reduced-density amorphous InGaZnO₄ (ρ = 5.53 g cm⁻³), O atom (bonded to 1 Ga and 3 Zn; 2.89 Å from the defect) at an O vacancy holding two H (charge +2; as one H on metal and a hydroxyl; the missing O was bonded to 1 Ga and 2 Zn; nearest metals Ga at 2.1 Å, Zn at 2.2 Å, Zn at 2.5 Å, Zn at 3.3 Å and Ga at 3.9 Å)
functional: LAK on r2SCAN geometries
remark: such values missed their lab check; a learned potential made the glass
quadrupole coupling C_Q of ¹⁷O: -1.20 MHz